Computed values

* B4SbAs3 (No. 215): MACE-MPA-0 (machine-learned potential) shear modulus (Hill average) 66.78 GPa, Young's modulus (Hill average) 176.0 GPa, elastic constant C11 223.7 GPa, elastic constant C12 129.5 GPa, elastic constant C44 84.41 GPa, Poisson's ratio (Hill average) 0.318
* Mo3TiSe2Te6 (No. 156): LDA density of states within about 0.4 eV of the Fermi level 0.282 states/eV per atom